| formula | space group | system | functional | remark | result | experiment |
|---|---|---|---|---|---|---|
| L12 La3In | Pm-3m | - | MACE-MPA-0 (machine-learned potential) | - | formation energy per atom -0.3 eV per atom | - |
| Ge$_{3}$C | Pmn2$_{1}$, No. 31 | - | PET-OMAD-S (machine-learned potential) | - | K$_{0}$ 100 GPa | - |
| HfV$_{2}$O$_{6}$ | C222, No. 21 | - | DFT-PBE | - | density 3.353 g/cm^3; mean nearest-neighbor separation 1.799 angstrom; cell parameter a 5.646 angstrom; cell length b 10.30 angstrom; unit-cell parameter c 6.411 angstrom; mean distance d$_{avg}$ of the 4 nearest atoms from the V site 1.780 angstrom | - |
| In$_{2}$AlPAs$_{2}$ | Imm2, No. 44 | - | DFT-PBE | - | formation energy per atom -0.3 eV per atom | - |
| MgPbZr2S6 | Pmm2 | +1% biaxial strain in the (100) plane | DFT-PBEsol | - | cell length b 10.06 angstrom; unit-cell parameter c 6.355 angstrom | - |
| double perovskite K$_{2}$AgSbCl$_{6}$ | - | at 1 GPa | DFT-PBEsol | - | cell parameter a 10.36 angstrom; density 3.106 g/cm^3; mean nearest-neighbor separation 2.798 angstrom; shortest bond length from K to its first coordination sphere 3.664 angstrom; distance from potassium to the furthest atom in its first coordination sphere 3.664 angstrom; ΔV/V -2.862 % | - |
| Co$_{5}$Pd | Amm2, No. 38 | +3% biaxial strain in the (001) plane | SCAN | - | net magnetization 1.6 μB per atom | - |
| InAlO3 | R3m | +0.8% uniaxial strain along [0001] | SevenNet-l3i5+D3(BJ) (machine-learned potential) | without LO-TO splitting | highest-frequency Γ mode without LO–TO splitting 634 1/cm | - |
| Eu$_{2}$Fe$_{15}$Al$_{2}$C$_{3}$ | R$\bar{3}$m, No. 166 | - | PBE+U | - | maximum site-projected spin moment 6.680 μB | - |
| rock-salt cesium chloride | - | at 3 GPa | DFT-PBEsol | - | theoretical band gap E$_{g}$ 5.0 eV | CsCl (Pm-3m) at ambient pressure: band gap 8.3 eV |
| BaTl$_{2}$ | P6/mmm, No. 191 | - | PET-OMat-S (machine-learned potential) | - | formation energy per atom -0.4 eV per atom | - |
| 1T-hafnium disulfide | - | - | DFT (LDA) | - | lowest optical phonon frequency at Γ (imaginary shown as negative) 153.9 1/cm | - |
| Ba$_{2}$ZrTiO$_{6}$ | P4/mmm, No. 123 | started as P4mm | DFT (r2SCAN) | doubtful: it includes the strain energy of another functional's geometry | energy relative to the P4/mmm phase 0.05 meV/atom | - |
| KBaH$_{3}$ | Pm$\bar{3}$m, No. 221 | - | DFT (LDA) | - | cell volume per atom 19 Å^3/atom | - |
| Cd (cadmium) | Im$\bar{3}$m, No. 229 | - | PW91 | - | density of states within about 0.2 eV of the Fermi energy 0.423 states/eV per atom | - |
| Ti3CN2 | Immm | - | DFT-PBEsol | - | lowest optical phonon frequency at Γ (imaginary shown as negative) 251.6 1/cm | - |